First-principles data

According to DFT-r2SCAN, YScN2 (P4/mmm) has an elastic constant (C11) of 377 GPa, an elastic constant (C12) of 83.9 GPa, an elastic constant (C13) of 95.2 GPa, an elastic constant (C33) of 373 GPa, an elastic constant (C44) of 148 GPa and an elastic constant (C66) of 133 GPa.
According to DFT-r2SCAN, LuPt (Pnma) has a unscreened plasma energy of free electrons of 4.24 eV, a least unscreened plasma energy over polarisations of 3.49 eV, a lowest plasmon of 13.75 eV, a plasmonic quality −ε1/ε2 at 633 nm of 0.01, a sunlight absorbed by an opaque piece of 43 % and a daylight through a 10 nm film of 32 %.
According to DFT-r2SCAN, cubic perovskite RbYbF3 has a density of 5.59 g/cm³.
At the DFT-HSE06 level, Li2UMo2O10 (P-1) shows a calculated band gap of 4.62 eV.
At the DFT-HSE06 level, CsSc2Cl7 (P21/m) shows a calculated band gap of 4.69 eV.
At the DFT-HSE06 level, Cu2MgV2O8 (P21/c) shows a calculated band gap of 3.39 eV.
At the DFT-r2SCAN level, Ni3Au2Sn2 (R-3m) shows a mean Bader charge (Ni) of -0.12 e, a mean Bader charge (Au) of -0.41 e and a mean Bader charge (Sn) of 0.59 e.
According to DFT-r2SCAN, SrLuAgS3 (C2/m) has a field gradient Vzz (Ag) of -6.82 ×10²¹ V/m², a field gradient's asymmetry (Ag) of 0.02, a field gradient Vzz (Sr) of 2.99 ×10²¹ V/m², a field gradient's asymmetry (Sr) of 0.70, a quadrupole coupling size (Sr) of 22.0 MHz and a highest NQR line (Sr) of 3.52 MHz.
According to r2SCAN+rVV10, K6ZnS4 (P63mc) has an electron effective mass of 0.44 m_e.
At the r2SCAN+rVV10 level, the 119Sn Mössbauer spectrum of TlAcSnCl6 (P42nm) shows an isomer shift against CaSnO3 or SnO2 (Sn) of 4.38 mm/s, a quadrupole splitting (Sn) of 0.15 mm/s, a field gradient Vzz (Sn) of -1.71 ×10²¹ V/m² and a field gradient's asymmetry (Sn) of 0.61.
At the DFT-r2SCAN level, Co3AuN (Pm-3m) shows a formation energy of 0.02 eV/atom.
At the DFT-r2SCAN level, NbNiB (C2/m) shows a states at the Fermi level of 0.40 per eV per atom.
According to DFT-r2SCAN, LaY3Pd4 (Pm) has a field gradient Vzz (La) of 9.03 ×10²¹ V/m², a field gradient's asymmetry (La) of 0.20, a quadrupole coupling size (La) of 45.0 MHz and a highest NQR line (La) of 9.60 MHz.
According to r2SCAN+rVV10, RbBiCl14 (P1) has a hole density of states mass of 9.1 m_e, an effective density of valence states at 300 K of 6.8e+20 per cm³ and a distance to the next valence band of 0.04 eV.
At the r2SCAN+U shifted to the HSE06 gap level, CaMgMnF6 (P-31c) shows a refractive index at 589 nm (across c) of 1.46 and a refractive index at 589 nm (along c) of 1.44.
At the DFT-r2SCAN level, AgSnGeS4 (Imma) shows a mean interband ε2 from 800 to 2500 nm of 1.4.